DFT results

The etch step (*Ge)(*GeH)2Ge(OH) + HF(g) → (*Ge)(*GeH)GeF(OH) + *GeH2 (HF breaking the Ge-Ge chain bond) on slab of Ge(110) whose top-layer atoms are each capped with one H (lateral cell size: 1.36 nm²) was studied in transition-state theory on r2SCAN+rVV10 (remark: this method missed its lab check on barriers), where its log10 of the rate of crossing the barrier in s⁻¹ (from the gas at 1 Torr, per free site, 25 °C) equals -22.1, its log10 of the rate of crossing the barrier in s⁻¹ (from the gas at 1 Torr, per free site, 250 °C) equals -11.5, its log10 of the rate of crossing the barrier in s⁻¹ (from the gas at 1 Torr, per free site, 600 °C) equals -5.7, its log10 of the rate constant of crossing the barrier in s⁻¹ (from the adsorbed state, 25 °C) equals -21.0, its log10 of the rate constant of crossing the barrier in s⁻¹ (from the adsorbed state, 250 °C) equals -6.8 and its log10 of the rate constant of crossing the barrier in s⁻¹ (from the adsorbed state, 600 °C) equals 0.9.
The reaction B-O-H* + GaMe3 → B-O-GaMe2* + CH4 (next cycle's ligand exchange; following O-H* + BCl3 → O-BCl2* + HCl and then O-BCl2* + H2O → O-BCl(OH)* + HCl and then O-BCl(OH)* + H2O → O-B(OH)2* + HCl; the grafted B is bonded to one O of the surface) on α-cristobalite SiO2(101) at a hydroxyl coverage of 4.9 nm⁻² (one OH per silanol Si) (computational cell spanning 1.63 nm^2) was studied in transition-state theory on rev-vdW-DF2//r2SCAN+rVV10 (remark: r2SCAN+rVV10 missed its lab check on barriers), where its log10 of the rate of crossing the barrier in s⁻¹ (from the gas at 1 Torr, per free site, 100 °C) equals -1.7, its log10 of the rate of crossing the barrier in s⁻¹ (from the gas at 1 Torr, per free site, 200 °C) equals -1.4, its log10 of the rate of crossing the barrier in s⁻¹ (from the gas at 1 Torr, per free site, 300 °C) equals -1.1, its log10 of the rate of crossing the barrier in s⁻¹ (from the gas at 1 Torr, per free site, 400 °C) equals -0.9, its log10 of the rate constant of crossing the barrier in s⁻¹ (from the adsorbed state, 100 °C) equals 2.3 and its log10 of the rate constant of crossing the barrier in s⁻¹ (from the adsorbed state, 200 °C) equals 4.5.